DFT results

| Compound | Space group | Method | Least direct gap by evGW0 [eV] |
|---|---|---|---|
| Si2TeS | P21/m | evGW0 from r2SCAN | 0.61 |
| O3 Sc1 Y1 | Pnma, orthorhombic | evGW0 from r2SCAN | 7.56 |
| Mg1 P2 | Pna2_1, orthorhombic | evGW0 from r2SCAN | 2.69 |
| In1 O3 Sn1 | P-31m, trigonal | evGW0 from r2SCAN | 3.03 |
| Ga1 O3 Si1 | P-31m, trigonal | evGW0 from r2SCAN | 6.74 |
| In3 La1 N4 | Cm, monoclinic | evGW0 from r2SCAN | 1.11 |
| skutterudite Sn3Ir2Te3 | R-3 | evGW0 from r2SCAN | 1.20 |
| Ba1 O1 Te1 Zn1 | R3m, rhombohedral | evGW0 from r2SCAN | 3.53 |
| Ca1 O5 Si2 | P-1, triclinic | evGW0 from r2SCAN | 8.91 |
| Be1 P4 Si2 Zn1 | I-42m, tetragonal | evGW0 from r2SCAN | 1.83 |
| Ga2 Ge1 Se1 | I-42d, tetragonal | evGW0 from r2SCAN | 1.41 |
| Hg1 Mg2 Te3 | Cc, monoclinic | evGW0 from r2SCAN | 2.57 |